Calculated properties

At the DFT-LDA level, beryllium selenide (P4/nmm) (+1% uniaxial strain along [100], other dimensions held) shows a strain energy of 0.616 meV atom⁻¹ and a longitudinal stress in uniaxial tension (+) or compression (−) of 1.300 GPa. At the GGA-PBEsol level, ordered In0.5Ga0.5BN2 (I-42m) (+1.6% biaxial strain in the (110) plane) shows a strain energy of 7.614 meV atom⁻¹ and a mean in-plane stress σ∥ (positive = tensile) of 8.403 GPa. At the rVV10 level, antiperovskite Ti3InN (+2% biaxial strain in the (001) plane, other dimensions held) shows a strain energy of 8.982 meV atom⁻¹ and a mean in-plane stress σ∥ (positive = tensile) of 5.432 GPa. At the PET-OMat-S (machine-learned potential) level, moncheite (platinum ditelluride) (+1% uniaxial strain along [11-20]) shows a strain energy of 0.833 meV atom⁻¹ and a longitudinal stress in uniaxial tension (+) or compression (−) of 1.003 GPa. At the GFN1-xTB (tight binding) level, ordered Si0.125Ge0.875 (P-4m2) (-3% uniaxial strain along [110]) shows a strain energy of 4.480 meV atom⁻¹ and a longitudinal stress in uniaxial tension (+) or compression (−) of -1.854 GPa. At the HSE level, CuTlTe2 (I-42d) (-1.5% biaxial strain in the (001) plane) shows a strain energy of 2.473 meV atom⁻¹ and a mean in-plane stress σ∥ (positive = tensile) of -0.851 GPa. At the DFT-LDA level, wurtzite BP (P63mc) (-3% biaxial strain in the (0001) plane, other dimensions held) shows a strain energy of 34.34 meV atom⁻¹ and a mean in-plane stress σ∥ (positive = tensile) of -16.89 GPa. At the r²SCAN level, half-Heusler TiPtGe (F-43m) (+1.5% biaxial strain in the (110) plane) shows a strain energy of 6.783 meV atom⁻¹ and a mean in-plane stress σ∥ (positive = tensile) of 4.033 GPa. According to HSE, Ga3PSb2 (P3m1) (+3% shear strain between [0001] and [11-20]) has a strain energy of 2.554 meV atom⁻¹ and a shearing stress of 1.049 GPa. According to r²SCAN, CaZrHf2O7 (C2) (+2% biaxial strain in the (001) plane) has a strain energy of 7.200 meV atom⁻¹ and a mean in-plane stress σ∥ (positive = tensile) of 3.672 GPa. At the r²SCAN level, ordered Mg0.4Cd0.6Te (I-4m2) (+1.6% uniaxial strain along [100]) shows a strain energy of 1.064 meV atom⁻¹ and a longitudinal stress in uniaxial tension (+) or compression (−) of 0.611 GPa. According to r²SCAN, trigonal LN (+0.5% biaxial strain in the (11-20) plane) has a strain energy of 0.411 meV atom⁻¹ and a mean in-plane stress σ∥ (positive = tensile) of 1.243 GPa. According to MACE-MPA-0 (machine-learned potential), L10 NiFe (+3% uniaxial strain along [100], other dimensions held) has a strain energy of 9.140 meV atom⁻¹ and a longitudinal stress in uniaxial tension (+) or compression (−) of 8.147 GPa. At the r²SCAN level, FrKF2 (R-3m) (-1.2% biaxial strain in the (0001) plane) shows a strain energy of 0.995 meV atom⁻¹ and a mean in-plane stress σ∥ (positive = tensile) of -0.556 GPa. At the GGA-PBEsol level, ordered Ga0.6Al0.4As0.6P0.4 (Cm) (+1.5% shear strain between [001] and [010]) shows a strain energy of 0.870 meV atom⁻¹ and a shearing stress of 0.857 GPa. At the PET-OMAD-S (machine-learned potential) level, Mg2Y2LuIn (P-3m1) (+0.75% biaxial strain in the (0001) plane) shows a strain energy of 1.105 meV atom⁻¹ and a mean in-plane stress σ∥ (positive = tensile) of 0.916 GPa.